First-principles data

A surface Si atom (bonded to 3 Si, and to Al of the adsorbate; 1.0 Å below the adsorbate-free surface's top heavy atom; one of 2 alike) beside reacted AlMe3 (split into C2H6Al (on Si) and CH3 (on Si)) on bare Si(111), with adatoms and rest atoms (2×2) (surface concentration Γ = 0.65 nm⁻²) was studied in r²SCAN on r²SCAN+rVV10 geometries (remark: the real surface's full reconstruction is left out; other products may be lower), where its ground-state Bader charge of Si equals -0.27 e and its final-state partial charge on Si from Bader analysis, including the charge of the core hole equals -1.39 e.

A Si atom (in a molecule with no bond to the surface; bonded to 3 O and C) of intact adsorbed Si(nPr)(OMe)3 on TMS-functionalized α-cristobalite SiO2(101) with 2.4 O-TMS and 2.4 OH per nm² (surface concentration Γ = 0.61 nm⁻²) was studied in r²SCAN on r²SCAN+rVV10 geometries (remark: one of several forms of this termination), where its ground-state Bader charge of Si equals 3.09 e, its final-state partial charge on Si from Bader analysis, including the charge of the core hole equals 2.92 e and its change in adsorbate Bader electron population from the ground state to the core-hole state (overestimates electron transfer) equals 0.07.

Within r²SCAN on r²SCAN+rVV10 geometries, a Si atom (bonded to O and 3 C) of intact adsorbed SiMe3(OH) on bare Rh(111) (coverage 1.01 per nm²) is found to have a ground-state Bader charge of Si of 2.89 e.

Within r²SCAN on r²SCAN+rVV10 geometries, a surface Si atom (bonded to 3 N, and to F of the adsorbate; 0.2 Å below the adsorbate-free surface's top heavy atom) beside reacted hexafluorobutadiene (split into C2F3 (on N and Si), C2F2 (on N and Si) and F (on Si)) on clean β-Si3N4(0001) surface (surface concentration Γ = 0.67 nm⁻²) (remark: the surface is metastable, as it has a lower form; other products may be lower) is found to have a ground-state Bader charge of Si of 3.13 e and a final-state partial charge on Si from Bader analysis, including the charge of the core hole of 3.16 e.

Within r²SCAN, Ti on Hf's site next to interstitial H in HfSiO4 in I41/amd (charge +1) is found to have a QTAIM charge of a single Si atom 2.9 Å away from the defect centre of 3.18 e, a q_Bader(O) for one atom 2.9 Å from the defect center (lower of 2 distinct values at this distance) of -1.50 e, a net Bader charge of one oxygen atom located 2.9 Å from the center of the defect, for the higher-valued of 2 kinds of site there of -1.39 e, a QTAIM charge of a single O atom 3.0 Å away from the defect centre of -1.43 e, a QTAIM charge of a single Hf atom 3.2 Å away from the defect centre of 2.73 e and a QTAIM charge of a single O atom 3.2 Å away from the defect centre of -1.48 e.

A Si atom (in C3H9Si; bonded to 3 C, and to O of the surface) of reacted SiMe3Cl (split into C3H9Si (on O) and Cl (on W)) on half-monolayer (2×1) phase of O in triply coordinated sites on W(110) (surface concentration Γ = 0.88 nm⁻²) was studied in r²SCAN on r²SCAN+rVV10 geometries (remark: other products may be lower), where its ground-state Bader charge of Si equals 2.88 e, its final-state partial charge on Si from Bader analysis, including the charge of the core hole equals 2.14 e and its change in adsorbate Bader electron population from the ground state to the core-hole state (overestimates electron transfer) equals 0.43.

Within r²SCAN on r²SCAN+rVV10 geometries, a Si atom (bonded to 4 O) of intact adsorbed Si(OEt)4 on pristine Cu(111) (surface concentration Γ = 0.67 nm⁻²) is found to have a ground-state Bader charge of Si of 3.19 e, a final-state partial charge on Si from Bader analysis, including the charge of the core hole of 3.39 e and a change in adsorbate Bader electron population from the ground state to the core-hole state (overestimates electron transfer) of 0.33.

Within r²SCAN on r²SCAN+rVV10 geometries, a surface Si atom (bonded to 3 Co and 2 Si, and to Cl and W of the adsorbate; 0.1 Å below the adsorbate-free surface's top heavy atom) beside intact adsorbed WOCl4 on adsorbate-free (111) surface of CoSi2 with Si/Co/Si as its top three atomic layers (surface concentration Γ = 0.91 nm⁻²) (remark: partly dissociated, with a bond stretched by over 18%; at best metastable, as a reacted form is lower) is found to have a ground-state Bader charge of Si of 0.74 e and a final-state partial charge on Si from Bader analysis, including the charge of the core hole of -0.30 e.